1. Cu5Cl4Br in I4/mmm: PBEsol0 calculated lowest direct bandgap 4.277 eV